| Formula | Space group | Method | Result |
|---|---|---|---|
| Ti2AuIn | P4/mmm | r²SCAN | states at the Fermi level per eV per atom of its element (Ti 3d) 0.84; states at the Fermi level per eV per atom of its element (Au 5d) 0.11; states at the Fermi level per eV per atom of its element (In 5s) 0.007; states at the Fermi level per eV per atom of its element (In 5p) 0.25 |
| Y6O5F8 | C222 | r²SCAN | volume 13.6 Å³ per atom |
| Ge2In6IrO8 | Fm-3m | r²SCAN | volume 15.2 Å³ per atom |
| FeFrO8S2 | P-3 | r2SCAN+U | distance to the next valence band of its spin 0.00 eV |
| GaHfTa | Fmmm | r²SCAN | unscreened plasma energy of free electrons 3.18 eV; least unscreened plasma energy over polarisations 2.72 eV; lowest plasmon 18.58 eV; sunlight absorbed by an opaque piece 46 %; daylight through a 10 nm film 25 %; width of hyperbolic range 0.00 eV |
| Br5CdK2Li | Cmc2_1 | r2SCAN+rVV10 shifted to the HSE06 gap | onset of direct absorption at 1 per μm 4.37 eV; theoretical onset above band gap 0.17 eV; onset of direct absorption at 10 per μm 5.05 eV; direct absorption at 589 nm 0.00 per μm; efficiency of an ideal solar cell 0.5 μm thick by direct absorption 0.0 % |
| Cu3MgPt4 | Pmma | r²SCAN | interband ε2 (0.5 eV) 74; interband ε2 (0.75 eV) 52; interband ε2 (1 eV) 37; interband ε2 (1.25 eV) 28; interband ε2 (1.5 eV) 25; interband ε2 (2 eV) 19 |
| Cs2F12Mg3Mo | C2/m | HSE | theoretical band gap 2.36 eV |
| C24H36F3NO2 | P1 | HSE | theoretical band gap 5.34 eV |
| NiO8P2Sn | P2_1/m | r2SCAN+U | electron effective mass 0.60 electron masses |
| Ta2Nb5Ir | I4/mmm | r²SCAN | interband ε2 (3 eV) 18; interband ε2 (5 eV) 17 |
| SrAuAl3 | I4mm | r²SCAN | shear modulus 41.3 GPa; Young's modulus 104 GPa; Poisson ratio 0.26; density 5.67 g/cm³; hydrostatic bulk modulus 73.2 GPa; universal anisotropy index 0.35 |
| Ba2LaO6Os | C2/m | r²SCAN | distance to the next valence band of its spin 0.24 eV |
| tumchaite (Na2ZrSi4O11·2H2O) | - | r²SCAN | mean Bader charge (Na) 0.90 e; mean Bader charge (Zr) 2.78 e; mean Bader charge (H) 0.62 e; mean Bader charge (Si) 3.34 e; mean Bader charge (O) -1.57 e |
| GaNTiV | P-3m1 | r²SCAN | quadrupole coupling size (V) 1.10 MHz; highest NQR line (V) 0.235 MHz; field gradient Vzz (Ga) -13.6 ×10²¹ V/m²; field gradient's asymmetry (Ga) 0.00; quadrupole coupling size (Ga) 56.2 MHz; highest NQR line (Ga) 28.1 MHz |
| AgMgRuF6 | P-31c | HSE | sizes of the largest moments within atomic spheres (Ru) 0.67 μB |